DFT results

Formula, Symmetry, Method, Result
tetragonal SnSe, #107, r²SCAN+rVV10, Sn-site Vzz -1.12 ×10²¹ V/m²; electric field gradient asymmetry η at the tin nucleus 0.00; Se-site Vzz 0.47 ×10²¹ V/m²; electric field gradient asymmetry η at the selenium nucleus 0.00
monoclinic CsAgScTe3, #11, r²SCAN+rVV10, Cs-site Vzz 5.56 ×10²¹ V/m²; electric field gradient asymmetry η at the cesium nucleus 0.99; absolute value of the nuclear quadrupole coupling constant of cesium 0.461 MHz; highest nuclear quadrupole resonance frequency of cesium 0.088 MHz; Ag-site Vzz -3.77 ×10²¹ V/m²; electric field gradient asymmetry η at the silver nucleus 0.18
trigonal Sc3TiSn2C2, #156, r2SCAN, Ti-site Vzz 1.20 ×10²¹ V/m²; electric field gradient asymmetry η at the titanium nucleus 0.00; absolute value of the nuclear quadrupole coupling constant of titanium 7.20 MHz; highest nuclear quadrupole resonance frequency of titanium 1.54 MHz
orthorhombic Rb2Pd(NO2)2Cl2, #64, r2SCAN, O-site Vzz -20.5 ×10²¹ V/m²; electric field gradient asymmetry η at the oxygen nucleus 0.63; absolute value of the nuclear quadrupole coupling constant of oxygen 12.7 MHz; highest nuclear quadrupole resonance frequency of oxygen 3.57 MHz
C12H20Cl2PtS2, P21/c, r²SCAN+rVV10, S-site Vzz -16.0 ×10²¹ V/m²; electric field gradient asymmetry η at the sulfur nucleus 0.34; absolute value of the nuclear quadrupole coupling constant of sulfur 26.8 MHz; highest nuclear quadrupole resonance frequency of sulfur 13.7 MHz; Cl-site Vzz 22.5 ×10²¹ V/m²; electric field gradient asymmetry η at the chlorine nucleus 0.12
tetragonal LaCuCl4, #141, r²SCAN+rVV10, La-site Vzz 6.24 ×10²¹ V/m²; electric field gradient asymmetry η at the lanthanum nucleus 0.00; absolute value of the nuclear quadrupole coupling constant of lanthanum 31.1 MHz; highest nuclear quadrupole resonance frequency of lanthanum 6.66 MHz; Cu-site Vzz -1.17 ×10²¹ V/m²; electric field gradient asymmetry η at the copper nucleus 0.00
monoclinic TiVWMo3, #11, r2SCAN, Ti-site Vzz -0.48 ×10²¹ V/m²; electric field gradient asymmetry η at the titanium nucleus 0.47; absolute value of the nuclear quadrupole coupling constant of titanium 2.87 MHz; highest nuclear quadrupole resonance frequency of titanium 0.600 MHz; V-site Vzz -0.40 ×10²¹ V/m²; electric field gradient asymmetry η at the vanadium nucleus 0.14
SnGeO4, Cmmm, r2SCAN, Sn-site Vzz -2.91 ×10²¹ V/m²; electric field gradient asymmetry η at the tin nucleus 0.51; Ge-site Vzz 4.19 ×10²¹ V/m²; electric field gradient asymmetry η at the germanium nucleus 0.16; absolute value of the nuclear quadrupole coupling constant of germanium 19.8 MHz; highest nuclear quadrupole resonance frequency of germanium 3.30 MHz
tetragonal La2Sc2Sb2P, #139, r²SCAN+rVV10, P-site Vzz 2.45 ×10²¹ V/m²; electric field gradient asymmetry η at the phosphorus nucleus 0.00
tetragonal Er5Rh4Ge10, #127, r2SCAN, Rh-site Vzz -4.17 ×10²¹ V/m²; electric field gradient asymmetry η at the rhodium nucleus 0.66
orthorhombic Ba2Rh5B4, #69, r2SCAN, Ba-site Vzz -19.1 ×10²¹ V/m²; electric field gradient asymmetry η at the barium nucleus 0.83; absolute value of the nuclear quadrupole coupling constant of barium 109 MHz; highest nuclear quadrupole resonance frequency of barium 60.6 MHz; B-site Vzz 0.55 ×10²¹ V/m²; electric field gradient asymmetry η at the boron nucleus 0.58
monoclinic Ba3Rh4Cu2, #12, r2SCAN, Cu-site Vzz 4.55 ×10²¹ V/m²; electric field gradient asymmetry η at the copper nucleus 0.68; absolute value of the nuclear quadrupole coupling constant of copper 24.2 MHz; highest nuclear quadrupole resonance frequency of copper 13.0 MHz